DFT results

Calculations on an F atom (bonded to Zr of the surface; accepting an H bond from O) of reacted HF (split into F (on Zr) and H (on O)) on monoclinic ZrO2(-111) hydroxylated to 4.5 bridged OH groups/nm² (adsorbate coverage of 0.75 per nm²) with r²SCAN+rVV10 (remark: other products may be lower) yield a d(F–Zr_surf) of 2.03 Å, an acceptor···H separation in the H bond accepted from O–H of 1.66 Å and a z − z(top heavy atom of the adsorbate-free surface) of 0.4 Å.